Simulation summary

Compound	Symmetry	System	Method	Formation energy with Fermi level in mid gap [eV]
InAlO3	P63/mmc	N on O's site, site 4f at 1/3 2/3 0.09, in the growth that favours it most	r2SCAN with HSE06 band edges	3.17
zinc orthotitanate	P4322	O self-interstitial, optimal growth conditions for forming the defect	r2SCAN with HSE06 band edges	2.86